Computed values

Within LDA, C₇V₈ (P4₃32, #212) is found to have an E_form of -0.6 eV per atom.
FeB-type titanium monosilicide(2 1 1) (Pnma, #62) was studied in PBEsol, where its surface energy per unit area equals 2.0 J/m².